Calculated properties

At the r2SCAN with semicore states level, an O atom (bonded to 2 In, 1 Ga and 1 Zn at 1.90 to 2.15 Å) in amorphous InGaZnO₄ cooled from the melt at 3 K/ps (quenched sample no. 6, free of defects) (remark: such values missed their lab check; a learned potential made the glass) shows a ¹⁷O quadrupole coupling C_Q (eQV_zz/h) of -2.05 MHz.